First-principles data

[PBEsol] Pt2Al3 (space group P-3m1): C33 = 312.7 GPa, C44 = 84.87 GPa, isotropic Poisson ratio (VRH) = 0.288, polycrystalline longitudinal sound velocity = 5.295 km/s, vt (polycrystal) = 2.886 km/s, Debye temperature from elastic constants = 381.5 K
[r2SCAN] Ta2O5 (space group Cmmm, #65), +5.4% shear deformation between [100] and [010] (remark: without LO-TO splitting): highest-frequency Γ mode without LO–TO splitting = 859 cm^-1